Computed values

* K2CuAs [Cmcm], under 1.5 GPa: optB88-vdW average volume per atom 26.0 Å³/atom
* SnSiO4 [I41md], on the lattice of SnGeO4: r2SCAN meta-GGA calculated bandgap 1.85 eV
* Al2PAs [Cm]: GGA-PBE average volume per atom 22.1 Å³/atom
* Sn2Ge3Si3 [Cm], under uniaxial strain of -0.8% in the [001] direction: r2SCAN meta-GGA longest center-to-vertex distance in the Sn coordination polyhedron 2.705 Å